LDA run on Ti4Si3Ge [P2/m], at 15 GPa finished: density of electronic states g(E) within roughly 0.2 eV on either side of the Fermi level = 0.511 states/eV per atom